DFT results

At the DFT-LDA level, Zr3Ta3Ir2 [Pmm2] (remark: doubtful: it includes the strain energy of another functional's geometry) shows a formation energy of -0.43 eV/atom.
According to r²SCAN, BeMgGe2As4 [I-42m] has a density of 4.495 g/cm³, a mean distance to the nearest neighbour of 2.345 Å, a lattice constant a of 5.628 Å, a lattice constant c of 11.15 Å and a mean distance from the Mg site to its 4 nearest neighbours of 2.539 Å.
According to HSE, Sr2FeTaO6 [P4/mmm] (+3% (001) biaxial strain, out-of-plane dimension fixed) has a net magnetic moment of 0.50 μB/atom.
At the PET-OMat-S (machine-learned potential) level, AlB6Sb7 [R3] shows a shear modulus (Hill average) of 66.10 GPa, a Young's modulus (Hill average) of 158.1 GPa, an elastic constant C11 of 180.2 GPa, an elastic constant C12 of 43.39 GPa, an elastic constant C13 of 34.58 GPa and an elastic constant C33 of 193.2 GPa.